H(ads) on NbSi₂(10-12) (Si termination, O precoverage 11.7 nm⁻²), 1.53 nm² cell
functional: rev-vdW-DF2
remark: the surface itself rearranges; the layer has a lower arrangement that the search missed; may include a further rebuilding of the surface
shortest H–Si bond length between adsorbate and surface: 1.64 Å
shortest H–Nb bond length between adsorbate and surface: 1.93 Å

amorphous Ga-Zn oxide (Ga:Zn = 2:1), Zn atom (neighbours O at 1.91, 2.00 and 2.02 Å; nearest metal Ga at 2.70 Å; 3.17 Å from the defect) at an O vacancy holding one H (charge 0; as H on metal; the missing O was bonded to 2 Ga and 1 Zn; nearest metals Ga at 1.8 Å, Zn at 2.0 Å, Ga at 2.4 Å, Ga at 2.6 Å and Zn at 3.2 Å)
functional: HSE06 on r2SCAN geometries
remark: a learned potential made the glass; it may ionize in a larger cell; this form is never the stable one in HSE06
site-projected s spin magnetisation (PAW sphere): 0.037 electrons
p component of the local spin magnetization in the PAW sphere: 0.042 electrons
d contribution to the atomic spin moment inside the PAW sphere: 0.017 electrons

amorphous 1:1:4 indium-gallium-zinc oxide, Zn atom (neighbours O at 1.97, 2.04, 2.06 and 2.37 Å; H at 1.78 Å; nearest metal Zn at 2.98 Å; 1.78 Å from the defect) at an O vacancy holding two H (charge +2; as one H on metal and a hydroxyl; the missing O was bonded to 2 In and 2 Zn; nearest metals In at 1.9 Å, Zn at 2.1 Å, Zn at 2.2 Å, Ga at 3.1 Å and In at 3.2 Å)
functional: HSE06 on r2SCAN geometries
remark: such values missed their lab check; a learned potential made the glass
⁶⁷Zn quadrupole coupling C_Q (eQV_zz/h): 8.4 MHz
η_Q: 0.79

clean AlN(10-10), O atom (bonded to C, and to Al of the surface) of intact adsorbed hexafluoroacetylacetone (enol), coverage 1.08 per nm²
functional: r2SCAN ΔSCF on r2SCAN+rVV10 geometries
remark: its lab check passed, but had no case like this; at best metastable, as a reacted form is lower
BE(O 1s) relative to E_vac of the surface prior to adsorption (single-line experimental calibration): 536.82 eV

amorphous 10:1:1 indium-gallium-zinc oxide, In atom (bonded to 5 O; 3.47 Å from the defect) at an O vacancy (charge 0; the missing O was bonded to 2 Ga and 1 Zn; nearest metals Ga at 1.5 Å, Ga at 1.7 Å, Zn at 2.1 Å, Ga at 3.2 Å and In at 3.5 Å)
functional: HSE06 on r2SCAN geometries
remark: such values missed their lab check, which had only other elements; a learned potential made the glass; it may ionize in a larger cell
C_Q (e²qQ/h) of ¹¹⁵In: -261 MHz

zinc-blende SiGe [F-43m], interstitial vanadium (V, which isn't a vacancy), an ordered alloy, charge +1, spin 2, about Td symmetry, nucleus: Ge with 4 Si at 2.38 to 2.40 Å, 4.89 Å from the atom with the most spin, mean of 4 alike
functional: r2SCAN on HSE06 geometries
remark: the ground state is unsure; a mean over unlike nuclei or directions; the isotropic part lacks core polarization
⁷³Ge Fermi contact hyperfine interaction: -3.36 MHz
⁷³Ge anisotropic hf coupling A_aniso (A∥ = A_iso + 2A_aniso): -0.14 MHz

interstitial In near the interface of amorphous HfO2 on amorphous In3GaZn2O8, 0.5 Å into the amorphous HfO2 from interface 1, bonded to 5 O at charge +3, bonded to 5 O + 1 Zn at charge +1
functional: r2SCAN
remark: one site in one model; shallow levels aren't counted; includes a wider rearrangement of the stack; the defect moves or rebonds away from this site
stable charge state q for any E_F in the a-In₃GaZn₂O₈ gap: 3 e

breaking of the Si-N bond by HF₂⁻(aq) in SiN_x modeled as the cluster Si(OH)₃-NH₂, 4 further explicit waters, etchant at 1 mol/L, associative path
functional: ωB97M-V/SMD//B3LYP-D4
remark: this method missed its lab check
electronic energy ΔE of the prereaction complex referenced to the free reactants: -66.2 kJ mol⁻¹
electronic energy of transition state 1 (silicon–fluorine bond formation) referenced to the infinitely separated reactants: -51.9 kJ mol⁻¹
electronic energy ΔE of the addition intermediate referenced to the free reactants: -112.0 kJ mol⁻¹
electronic energy of TS2 (Si-N bond cleavage) relative to the separated reactants: -91.4 kJ mol⁻¹
electronic energy of the product complex relative to the isolated reactants: -113.8 kJ mol⁻¹

amorphous In-Ga-Zn oxide (In:Ga:Zn = 2:1:2), O atom (bonded to 2 In and 2 Ga; 3.39 Å from the defect) at an O vacancy with one H 3.5 Å away (charge -1; as H on metal; the missing O was bonded to 2 In and 1 Zn; the metals nearest to the vacant site are In at 1.6 Å, Zn at 1.7 Å, Zn at 1.8 Å, In at 3.6 Å and Zn at 4.0 Å)
functional: r2SCAN
remark: such values missed their lab check; a learned potential made the glass; metals trap two of the electrons, and in HSE06 such forms are almost never as stable as charge +1
¹⁷O quadrupolar coupling constant C_Q: 1.70 MHz
η_Q: 0.72

Br-terminated Si(100)-(2×1) (one Br per dimer atom), etch step (*Si)SiBr3 + Cl2(g) → *SiCl + SiBr3Cl(g) (Cl2 breaking the last Si-Si back bond; once the site has reacted with 2 Br2), 1.18 nm² cell
functional: r2SCAN+rVV10
remark: includes the strain of a crowded layer; may include the relief of strain in an etched pit
final-state length of the newly formed Si–Cl bond: 2.05 Å

diffusion of the W vacancy along the (103)[010] symmetric tilt grain boundary in C11b WSi2
functional: RPBE
remark: not checked against measurements
defect formation energy at the boundary minus that of the same defect in bulk WSi₂: -0.78 eV

Pca2₁ HfO₂ with 6.25% Y on cation sites and compensating vacancies on 1.56% of O sites, dopants filling adjacent cation planes perpendicular to the b axis in turn, stress-free, Hf30Y2O63 cell
functional: LDA
remark: not checked against measurements
tr(ε_∞)/3: 5.09

surface reaction NH₃* → NH₂* + H* on the (0001) face of ruthenium at an initial methylcyclopentadienyl (MeCp) coverage of 1.9 nm⁻², 1.59 nm² cell
functional: optB88-vdW//rev-vdW-DF2
remark: the same calculation in rev-vdW-DF2 missed its lab check on clean surfaces' barriers
activation energy (E_a) relative to the adsorbed reactant state: 1.09 eV
reverse barrier referenced to the products adsorbed separately: 1.39 eV

SiH₃N(CH₃)₂* dissociation to SiH₂N(CH₃)₂* + H* on the (111) face of Si-terminated NiSi₂ carrying 3.5 N(CH₃)₂ per nm², 1.15 nm² cell
functional: RPBE//rev-vdW-DF2
transition-state energy relative to the gas-phase reactant: 1.82 eV

IrSi [Pnma], dissolved Re, rich limits set by the pure elements or spontaneous vacancies, ignoring other compounds
functional: PBEsol on r2SCAN geometries
remark: the same calculation in r2SCAN missed its lab check
activation energy for Ir-vacancy-mediated diffusion at equilibrium under Ir-rich conditions, referenced to the most stable site: 4.81 eV
activation energy for Ir-vacancy-mediated diffusion at equilibrium under Si-rich conditions, referenced to the most stable site: 3.36 eV

aqueous Ga(OH)₂(H₂O)-OGa(OH)₂(H₂O) + F⁻ reaction (Ga–O cleavage, Ga₂O₃ cluster model), 3 further explicit waters, etchant at 1 mol/L, a path on which the metal first binds the new group
functional: B3LYP-D4/C-PCM
remark: this method missed its lab check; the metal has fewer neighbors than in many solids, so may react far more easily than its film; the metal may hold too few waters; ωB97M-V's barriers on metals are below measured ones; forms with a further bridge, which can be much lower, were left out
rise in G at 25 °C evaluated between the same two points as the ωB97M-V barrier: 27.7 kJ mol⁻¹

α-quartz SiO₂ [P3₂21], sulfur incorporated on the oxygen sublattice paired with nitrogen incorporated on the oxygen sublattice (S_{O}–N_{O}), in its lowest form at each charge
functional: DD-r2SCAN
remark: not checked against measurements
relaxation volume ΔV_rel of the +1 charge state, Fermi energy at the valence band edge: -5.7 Å³
V_rel (q = +1, E_F = CBM): 15.0 Å³
slope of defect formation energy vs. (001) biaxial tensile strain, charge state +1, Fermi level at VBM: 69 meV/%
minimum ∂E_form/∂ε over orientations, uniaxial tension along [100] with lateral relaxation, charge state +1, Fermi level at E_v: -18 meV/%
max. dE_f/dε over orientations (uniaxial stress ∥ [100], tensile ε > 0, q = +1, E_F = E_VBM): 63 meV/%

amorphous In-Ga mixed oxide with a molar In-to-Ga ratio of 1:1, Ga atom (bonded to 5 O; 3.27 Å from the defect) at an O vacancy holding two H (charge 0; as two H on metals; the missing O was bonded to 2 In and 2 Ga; nearest metals Ga at 2.2 Å, Ga at 2.2 Å, In at 2.3 Å, In at 2.8 Å and In at 3.4 Å)
functional: HSE06 on r2SCAN geometries
remark: such values missed their lab check; a learned potential made the glass
C_Q (e²qQ/h) of ⁷¹Ga: 8.1 MHz

Al(CH3)2 adsorbed on Al/Ni-terminated NiAl(110) precovered with 7.5 CH3 per nm², 0.94 nm² cell
functional: rev-vdW-DF2
remark: the layer rearranges into a higher form than its reference, and a lower one may exist; an adsorbed state may be short-lived; the layer has a lower arrangement that the search missed
shortest Al–Ni bond length between adsorbate and surface: 2.37 Å
shortest Al_ads–Al_surf distance: 3.12 Å
maximum Al-C bond length within the adsorbate: 2.00 Å
maximum C-H bond length within the adsorbate: 1.11 Å

halite-structured GaN with a cation-site Ca occupancy of 18.8% and compensating nitrogen vacancies making up 6.25% of the N sublattice, stress-free, one quasi-random Ga39Ca9N45 cell
functional: r2SCAN+rVV10
remark: not checked against measurements
a lattice parameter: 4.425 Å

RhF6 adsorbed on Si-terminated MnP-type RhSi(011) (axes b < a < c) precovered with 3.8 N(CH3)2 per nm², 1.58 nm² cell
functional: RPBE//rev-vdW-DF2
remark: the same calculation in rev-vdW-DF2 missed its lab check on clean surfaces; the layer rearranges into a higher form than its reference, and a lower one may exist
adsorption energy E_ads (negative = bound): -5.28 eV

β-Si₃N₄(0001) surface terminated with 6.0 NH₂ and 6.0 NH per nm², band of the symmetric N-H stretch of weakly hydrogen-bonded NH2 bonded to Hf and Si (2 modes per cell) at the reacting site after the step N-HfCl3* + N2H4 → N-HfCl2(NHNH2)* + HCl (earlier: HfCl4 binds at N-H and loses Cl as HCl), 1.5 nm² cell
functional: PBEsol
remark: not checked against measurements; the product may have lower forms
infrared intensity I_⊥ (per cell, field perpendicular to the surface plane): 23 km/mol

Pd₂Si [P-62m], dissolved Fe, rich limits set by the pure elements or spontaneous vacancies, ignoring other compounds
functional: r2SCAN
remark: not checked against measurements; this route is in doubt
Q_int (equilibrium, Pd-rich, from the most stable site): 2.99 eV
Q_int (equilibrium, Si-rich, from the most stable site): 2.64 eV

ZrSiO4 [I41/amd], N on O's site next to a vacancy of O, charge +2, spin 1/2, about Cs symmetry, nucleus: Zr with 6 O at 2.05 to 2.33 Å and 1 N at 2.23 Å, 2.23 Å from the atom with the most spin
functional: DD-PBE0 on HSE06 geometries
remark: the isotropic part is numerically unsure by about 3 MHz; the isotropic part lacks core polarization
a_iso(⁹¹Zr): 14.6 MHz

reaction Al(CH3)3* → Al(CH3)2* + CH3* on Al-terminated RuAl(100) precovered with 2.5 acac per nm², 1.61 nm² cell, acac: acetylacetonate
functional: optB88-vdW//rev-vdW-DF2
remark: this method puts whole depositions too far uphill
reaction energy E_rxn, non-interacting separate adsorbates: 0.27 eV

gas-phase formation of GaH₃ and CH₄ from GaH₂(CH₃) and H₂ by protonolysis
functional: CCSD(T)//ωB97X-D3(BJ)
ΔH_rxn at 298 K: -21.1 kJ mol⁻¹

C [Fd-3m], substitutional silver dopant (Ag_{C}), charge 0, spin 3/2, about Td symmetry, nucleus: C with 4 C at 1.52 to 1.54 Å, 5.06 Å from the atom with the most spin, mean of 12 alike
functional: r2SCAN on HSE06 geometries
spin density integrated over the atom's Voronoi cell: 0.009 electrons

atomic O adsorbed on Al/Co-terminated CoAl(110) precovered with 13.2 O per nm², 0.91 nm² cell
functional: rev-vdW-DF2
remark: this method missed its lab check on clean surfaces; the surface itself rearranges; the layer rearranges into a higher form than its reference, and a lower one may exist; an adsorbed state may be short-lived; may include a further rebuilding of the surface
formation energy referenced to gas-phase H₂O and H₂: 0.29 eV
change in adsorption energy relative to the clean surface (positive = weaker binding): 1.06 eV

amorphous 1:1:2 indium-gallium-zinc oxide, Zn atom (neighbours O at 1.94, 1.96 and 1.98 Å; nearest metal Zn at 2.64 Å; 1.86 Å from the defect) with the most spin in its sphere at an O vacancy with one H 2.1 Å away (charge 0; as H on metal; the missing O was bonded to 1 In, 1 Ga and 2 Zn; the metals nearest to the vacant site are Zn at 1.6 Å, Zn at 1.9 Å, In at 2.2 Å, Ga at 3.0 Å and Ga at 3.5 Å)
functional: LAK on r2SCAN geometries
remark: a learned potential made the glass; it may ionize in a larger cell; this form is never the stable one in HSE06
site-projected s spin magnetisation (PAW sphere): 0.057 electrons
p component of the local spin magnetization in the PAW sphere: 0.058 electrons
d contribution to the atomic spin moment inside the PAW sphere: 0.006 electrons

hydroxylated β-Ga2O3(010), with 5.8 terminal OH and 5.8 bridging OH per nm², N atom (in C8H24N4Ta; bonded to 2 C and Ta; one of 4 alike) of the adsorbed product of the step O-H* + Ta(NMe2)5 → O-Ta(NMe2)4* + HNMe2, coverage 0.73 per nm²
functional: r2SCAN ΔSCF on r2SCAN+rVV10 geometries
remark: its lab check passed, but had no case like this; the product may have lower forms
BE(N 1s) relative to E_vac of the surface prior to adsorption (single-line experimental calibration): 402.20 eV

antiferrodistortive SrTiO₃, nickel incorporated on the titanium sublattice (Ni_{Ti}), net spin 1 μB at charge -1 and 2 μB at charge -2
functional: DD-r2SCAN + one-dimensional multiphonon theory with HSE06 coupling
remark: one charge is never the lowest (negative U); the carrier changes its orbital on the way; depends on the cell's size; may include a distortion of the host itself; from an extrapolated curve; other routes probably dominate; such values missed their lab check badly, and real capture can be far faster
direct NMP hole capture cross section, 300 K, charge state -2: 3.2e-15 cm²

wurtzite ZnO co-doped with Na (25% of cation sites) and In (25% of cation sites), stress-free, one quasi-random Zn24Na12In12O48 cell
functional: r2SCAN+rVV10
unit-cell volume per cation site: 26.05 Å³
ratio of lattice constants c/a: 1.452
ū (cell-averaged internal parameter): 0.4152